| Crystal | Case | Functional | Remark | C_Q(¹⁷O) [MHz] |
|---|---|---|---|---|
| a-InGaZnO4 model prepared by cooling at 270 K/ps | O atom (bonded to 2 Ga and 1 Zn; to 2 Ga and 2 Zn without the defect; 3.54 Å from the defect) at an O vacancy (charge +2; the missing O was bonded to 1 In and 2 Zn; nearest metals Zn at 2.6 Å, Zn at 2.7 Å, In at 3.1 Å, Zn at 3.5 Å and Ga at 3.6 Å) | LAK on r²SCAN geometries | such values missed their lab check; a learned potential made the glass; includes a lasting rearrangement of the glass | 4.42 |